{"formula": "melt-quenched amorphous InGaZnO4 (quench rate 270 K/ps)", "case": "O atom (neighbours Zn at 1.92 Å (which has 4 O), Ga at 1.99 Å (5 O), In at 2.05 Å (4 O), Zn at 2.14 Å (5 O); 1.76 Å from the defect) at an O vacancy (charge +2; the missing O was bonded to 2 In and 2 Zn; nearest metals Zn at 1.6 Å, Zn at 1.9 Å, In at 2.5 Å, In at 2.6 Å and Ga at 3.0 Å)", "xc": "LAK with a full core hole on r²SCAN geometries", "remark": "such values missed their lab check; a learned potential made the glass; includes a lasting rearrangement of the glass", "shift of the onset of the O K-edge absorption (relative to the same atom without the defect) [eV]": -0.48, "shift of the centroid of the O K-edge absorption (relative to the same atom without the defect) [eV]": 0.24}
{"formula": "amorphous In-Ga-Zn-O (In:Ga:Zn = 5:1:6)", "case": "O atom (neighbours Ga at 1.91 Å (which has 3 O), Zn at 1.96 Å (4 O), Zn at 2.02 Å (4 O), Zn at 2.05 Å (4 O); 2.48 Å from the defect) at an O vacancy (charge 0; the missing O was bonded to 1 In, 1 Ga and 2 Zn; nearest metals Ga at 1.5 Å, In at 2.0 Å, Zn at 2.1 Å, Zn at 2.8 Å and Zn at 2.9 Å)", "xc": "r²SCAN with a full core hole", "remark": "such values missed their lab check; a learned potential made the glass", "shift of the onset of the O K-edge absorption (relative to the same atom without the defect) [eV]": 0.20, "shift of the centroid of the O K-edge absorption (relative to the same atom without the defect) [eV]": 0.27}
{"formula": "amorphous In-Zn oxide (In:Zn = 1:3)", "case": "O atom (neighbours In at 2.13 Å (which has 6 O), In at 2.15 Å (6 O), In at 2.16 Å (6 O), Zn at 2.28 Å (3 O); 3.62 Å from the defect) at an O vacancy (charge 0; the missing O was bonded to 1 In and 3 Zn; nearest metals Zn at 1.7 Å, Zn at 1.9 Å, In at 2.2 Å, Zn at 2.4 Å and Zn at 3.1 Å)", "xc": "r²SCAN with a full core hole", "remark": "such values missed their lab check; a learned potential made the glass; it may ionize in a larger cell", "shift of the onset of the O K-edge absorption (relative to the same atom without the defect) [eV]": -0.37, "shift of the centroid of the O K-edge absorption (relative to the same atom without the defect) [eV]": -0.15}